indium trichloride (C2/m) by PET-OMat-S+D3(BJ) (machine-learned potential) → bulk modulus 16 GPa
CrMo4W4 (Fmmm) by PET-OMat-S (machine-learned potential) → bulk modulus 264 GPa
CsKAc2Cl8 (Imma) by PET-MAD-S 1.6 (machine-learned potential) → bulk modulus 26 GPa
ordered HfTa1.5Nb0.5WSi2 (Pm) by PET-OMAD-S (machine-learned potential) → bulk modulus 185 GPa
TlCsO2 (C2/m) by r2SCAN → bulk modulus 80 GPa
Sc5ZrIn4 (P4/mmm) by PBEsol → bulk modulus 74 GPa
BiSn3Cu2Au2 (P3m1) by PBEsol → bulk modulus 89 GPa
Ga3NiIr2Ti3 (P-62m) by r2SCAN → bulk modulus 189 GPa